First-principles data

monoclinic MgZrTiO5 in No. 8, neutral missing Ti atom (V_Ti) (site 2 of 2), 48 atoms per supercell, pure elements as reference by DFT-HSE06 → formation energy 12.95 eV
rhombohedral Pd3AgSe6 in No. 146, neutral Ag on the Pd site (Ag_Pd) (site 1 of 3), 40 atoms per supercell, pure elements as reference by DFT-r2SCAN → formation energy 1.09 eV
Ga6PAs3Sb2 in C222, neutral O interstitial, 24-atom cell, from the pure elements by MACE-MPA-0 (machine-learned potential) → formation energy -1.66 eV
tetragonal Sr2Zn7In in No. 115, neutral missing Sr atom (V_Sr), 30 atoms per supercell, pure elements as reference by DFT (LDA) (remark: doubtful: it includes the strain energy of another functional's geometry) → formation energy 4.37 eV
hexagonal CsCdBr3, neutral missing Cd atom (V_Cd), 30 atoms per supercell, pure elements as reference by PET-OMat-S+D3(BJ) (machine-learned potential) → formation energy 4.12 eV
monoclinic Ba2AlTe4 in No. 11, neutral missing Ba atom (V_Ba) (9-fold site), 28 atoms per supercell, pure elements as reference by AM05 (remark: doubtful: it includes the strain energy of another functional's geometry) → formation energy 5.50 eV
Hf4Zr3N7 in C2/m, neutral Zr-on-Hf antisite (site 2 of 2), 42-atom cell, from the pure elements by DFT-PBEsol → formation energy -0.08 eV
CaMn4Al8 in Immm, neutral Al vacancy (12-fold site), 26-atom cell, from the pure elements by DFT-PBEsol (remark: doubtful: it relaxed to a cell whose proportions differ from the given one's by over 8%) → formation energy 2.64 eV